Calculated properties

crystal, functional, remark, result
"melt-quenched amorphous Ga–Si–Te–Se (10 at.% Ga, 8 at.% Si, 28.7 at.% Te and 53.3 at.% Se)", r²SCAN+D3, a learned potential made the glass, form. energy -0.185 eV per atom
amorphous Hf50Ta50 oxide, r²SCAN+rVV10, a learned potential made the glass, density (d) 8.710 g/cm³; modulus of elasticity in tension 129 GPa; avg. CN of cations 6.27; bond length averaged over all bonds 2.052 Å; energy of formation from the elements -3.36 eV per atom